Calculated properties

According to r2SCAN+rVV10 with HSE06 band edges, Cl on Sb's site in zinc-blende InSb [F-43m] (remark: this method missed its lab check) has a most positive stable charge of 2 e and a lower limit of the stable charge states of 0.00 e.